Calculated properties

With r²SCAN on HSE06 geometries, we obtain for the aluminum–germanium complex (AlY–GeY) in C-type Y2O3 (charge 0, spin 1/2, on the Y site with 6 O at a mean 2.28 Å and the Y site with 6 O at a mean 2.28 Å, about C1 symmetry, nucleus: Y with 6 O at 2.25 to 2.37 Å, 3.79 Å from the atom with the most spin) (remark: this charge is never the stable one; the isotropic part lacks core polarization) a ⁸⁹Y Fermi contact coupling a_iso of -7.93 MHz and an Y-89 axial HFCC b (A∥ = a_iso + 2b) of -0.86 MHz.